Computed values

| Formula | Symmetry | Case | Functional | Remark | Reduction of the lattice thermal conductivity at 300 K [%] | Added thermal resistivity at 300 K [m K/kW] |
|---|---|---|---|---|---|---|
| zinc-blende gallium arsenide | F-43m, no. 216 | O_i center, defect charge -2, concentration 1e20 cm⁻³, carrier-phonon scattering not included | r²SCAN + T-matrix and Boltzmann transport | this method missed its lab check on dopants that give free carriers; the defect's scattering is probably a little low | 46 | 20 |